RuFeO₄ [Cmmm, No. 65]
functional: r2SCAN+U
shear modulus μ: 92 GPa
Young modulus: 240 GPa

AlWOs₂ [Fm3̄m, No. 225]
functional: DFT (r2SCAN)
shear modulus μ: 104 GPa
Young modulus: 280 GPa